Computed values

With DFT-PBEsol, we obtain for the neutral point defect V_N (site 3 of 3) in TaNb4N5 (space group P-6m2) (40-site supercell) a density of states within about 0.4 eV of the Fermi energy of 0.241 states/eV per atom.

Calculations on Pb2GaVO6 (space group P4/mmm) with DFT-PBEsol yield an average volume per atom of 12 Å^3/atom.

With DFT-PBEsol, we obtain for the (110) face of TiPdSi (space group F-43m) (8.2 Å thick film) a surface energy γ of 2.2 J/m².

Calculations on SnPt3S2Se6 (space group P2/m) with rev-vdW-DF2 yield a density of states within about 0.4 eV of the Fermi energy of 0.143 states/eV per atom.

With PBEsol+D3(BJ), we obtain for the (11-20) face of CdHgSeTe (space group P3m1) (4.5 Å thick film) an ionization potential of 5.5 eV.

With DFT-PBEsol, we obtain for a neutral N vacancy (next to 4 Mo and 2 Ti) in TiMoN2 (space group C2/m) (32-atom cell) an average outward relaxation of the first-neighbor shell around the defect of 0.053 angstrom and a maximum atomic displacement in the host lattice of 0.070 angstrom.

With DFT-PBEsol, we obtain for the (110) surface of CsCl-type CsI (space group Pm-3m) (9.6 Å film) a mean nearest-neighbor separation of 3.874 angstrom, a slab thickness between the outermost nuclei of 6.362 angstrom and a minimum interatomic distance of 3.848 angstrom.

With DFT (LDA), we obtain for the (11-20) face of hexagonal diamond Si (space group P6_3/mmc) (slab thickness 9.5 Å, H-passivated) a centre-to-centre vertical distance between the film's highest and lowest atoms other than hydrogen of 7.582 angstrom and a closest contact distance among atoms other than hydrogen of 2.332 angstrom.

Calculations on a (100)-oriented slab of ZrTiO4 (thickness ≈ 8 Å, S substituted for the outermost O) with DFT-PBEsol yield an ionization potential of 7.3 eV.

With DFT (r2SCAN), we obtain for the point defect In_Sn (site 2 of 3) in Ge2Sn3SiN8 (space group Pm) (substitution level 1/6) a largest local magnetic moment (spin contribution) of 0.211 μ_B.

With PBE+D3(BJ), we obtain for WMo2S3Se3 (space group Cm) a directionally averaged hole effective mass (harmonic mean) of 0.769 m₀.

Calculations on the (001) face of ferruccite (NaBF4) (space group Cmcm) (13.7 Å thick film) with PBE+D3 yield an electron affinity (EA) of 1.4 eV.